V₂WRh [P4/mmm, no. 123], ruthenium atom occupying a rhodium lattice site, substitution level 1/8; r2SCAN; near-Fermi-level density of states (DOS, window half-width ≈ 0.4 eV): 1.001 states/eV per atom
LiCu₂TaSeS₃ [Cm, no. 8]; SevenNet-0 (machine-learned potential); S-wave velocity of the polycrystalline material: 1.610 km/s; θD from the mean sound velocity: 185.2 K
BiSbSe3 [Pmn21], sheet, 2 layers; r2SCAN+D3(BJ); ionization potential (IP): 5.4 eV
Y₆As₂PS₃ [P1̄, no. 2], carbon atom occupying a sulfur lattice site (site 2 of 2), substitution level 1/9; r2SCAN; a-axis length: 3.992 Å; unit-cell parameter b: 7.961 Å; unit-cell edge length c: 8.905 Å; ⟨dNN⟩ (dopant site, 6-fold coordination): 2.597 Å; ΔV/V (per-atom volumes): -1.085 %
NiPS [Pca21], neutral Ni vacancy, 24-atom cell; rSCAN; near-Fermi-level density of states (DOS, window half-width ≈ 0.4 eV): 0.446 states/eV per atom
Ag₇Cu₂ [C2/m, no. 12], neutral missing silver atom (site 4 of 4), Cu-rich case, periodic cell with 27 atoms; PBEsol; energy of formation: 1.2 eV
BaCu₈P₄ (1 0 0) surface [P1̄, no. 2], d_slab = 5.0 Å; HSE06; near-Fermi-level density of states (DOS, window half-width ≈ 0.2 eV): 0.353 states/eV per atom
Zr₅CSb₃ [P6₃/mcm, no. 193], titanium atom occupying a zirconium lattice site (17-fold site), substitution level 1/20; PBEsol; energy of substitution: 0.7 eV
Ag₂AlBO₄ (1 0 0) surface [I4̄, no. 82], d_slab = 12.0 Å; HSE06; conduction band minimum below the vacuum level: 3.7 eV
Ba₁₁SrZn₁₂Ga₄ [P1, no. 1]; r2SCAN+SOC; near-Fermi-level density of states (DOS, window half-width ≈ 0.4 eV): 0.778 states/eV per atom
dimanganese arsenide (1 1 0) surface [F4̄3m, no. 216], d_slab = 5.8 Å; PBEsol+SOC (remark: doubtful); calculated E_gap: 0.0 eV
Ca₂VO₄ (0 1 0) surface [Pbam, no. 55], d_slab = 13.7 Å; LDA+U; highest spin magnetic moment among all atomic sites: 1.024 Bohr magnetons